Computed values

Q: What does r2SCAN+rVV10 give for monoclinic barium bismuth oxide [C2/m]?
A: The magnetic moment is 0.0 Bohr magnetons per atom.